When the etch step *GaBr + Br2(g) → *GaBr-Br + Br (on 1 As), where Br is shared with Ga (Br2 splitting its Br-Br bond; once the site has reacted with 1 Br2) on clean (110) facet of GaAs (1.35 nm² supercell) is calculated with HSE06-D3(BJ)//r2SCAN+rVV10 (remark: its k-points omit Γ, so the gap may be too wide), the computed pre-reaction bandgap of the thin slab with surface states is 2.04 eV, the E_HOMO (slab, before reaction, vs. vacuum) is -6.09 eV, the vacuum-aligned LUMO level of the starting slab is -4.04 eV and the computed E_g of the thin slab with adsorbed products, surface states included is 1.94 eV.

When Bi-doped Si3Ge (P-4m2, 3.12% of Ge sites substituted, 3.8×10²⁰ cm⁻³) (periodically doped ordered alloy, neutral impurities, r2SCAN cell parameters from before doping, excluding SOC) is calculated with TASK on r2SCAN geometries (remark: the same calculation in HSE06 missed its lab check), the computed electron-induced band gap change in the pristine host (jellium model, equal carrier density) is -0.014 eV.

When a rearranged, otherwise clean β-Si3N4(0001) slab with HF adsorbed at an areal density of 4.7 nm⁻² (surface unit cell of 1.50 nm²) is calculated with r2SCAN+rVV10 (remark: a rebuilt layer, which a real surface needn't reach), the initial-state mean Bader charge of the surface silicon atoms that go on to bond 1 added F is 3.10 e, the mean atoms-in-molecules (AIM) Bader charge after the modification for surface Si having 1 added F in its coordination shell is 3.27 e, the avg. Si-N back bond length, surface before modification, intact bonds, surface Si with 1 added F is 1.726 angstrom and the mean Si–N back-bond length after modification, intact back bonds of surface Si bonded to 1 added F is 1.715 angstrom.

When the oxidation of the Si-Si bond in the silicon cluster model SiH2(SiH3)-SiH3 by H2O2 in aqueous solution (1 further explicit water, etchant at 1 mol/L, multistep oxidation) is calculated with B3LYP-D4/C-PCM (remark: this method missed its lab check), the free energy rise between the two structures that determine the ωB97M-V barrier (25 °C) is 145.7 kJ mol⁻¹.